Formula  Case  Method  Remark  log10(net TOF / s⁻¹) at 150 °C, without competing reactions  log10(net TOF / s⁻¹) at 250 °C, without competing reactions  log10(net TOF / s⁻¹) at 350 °C, without competing reactions  log10(net TOF / s⁻¹) at 450 °C, without competing reactions
a-Si3N4 with 4.3 NH2/nm² and 4.3 NH/nm²  reaction Ru(cymene)(chd) → Ru(cymene)* + chd (Ru(cymene)(chd) = (1,3-cyclohexadiene)(p-cymene)ruthenium), 10 Pa gas pressure, 1.16 nm² cell  transition-state theory on rev-vdW-DF2//r²SCAN+rVV10  this method missed its lab check on sticking probabilities; a lower path may exist; its edge-sharing tetrahedra may be unusually reactive; one patch of a glass that a learned potential made; the slab has a lower form; with estimated vibrations  -27.6  -22.4  -18.8  -16.3